Calculated properties

| Crystal | Space group | Functional | Result | experiment |
|---|---|---|---|---|
| MgIn2S4 | Fd-3m | r2SCAN | high-frequency relative permittivity 5.61; ε_0 − ε_∞ 5.78; index of refraction 2.37; n_max − n_min 0.000; optical reflectivity at photon energies below E_g 0.165; electronic polarizability volume 22.8 Å³ per formula unit | - |
| BiCa2SbO6 | R-3, #148 | r2SCAN | high-frequency relative permittivity 4.51; ε_0 − ε_∞ 18.6; index of refraction 2.12; n_max − n_min 0.103; optical reflectivity at photon energies below E_g 0.129; electronic polarizability volume 18.1 Å³ per formula unit | - |
| TiBaGe3O9 | P-6c2, #188 | HSE06 | high-frequency relative permittivity 3.22; index of refraction 1.80; n_max − n_min 0.053; optical reflectivity at photon energies below E_g 0.081; electronic polarizability volume 20.9 Å³ per formula unit | TiBaGe3O9 (hexagonal, benitoite-like superstructure): refractive index 1.886 (single crystal, at 589 nm, along c, 298 K, quenched) |
| zinc vanadium oxide (Zn2V3O8) | C2/m, #12 | r2SCAN+U and HSE06 | high-frequency relative permittivity 5.13; ε_0 − ε_∞ 32.2; index of refraction 2.26; n_max − n_min 0.431; optical reflectivity at photon energies below E_g 0.150; electronic polarizability volume 19.1 Å³ per formula unit | - |